## GdGaGe (space group P-6m2, no. 187)
DFT-PBE results
formation energy: -0.63 eV/atom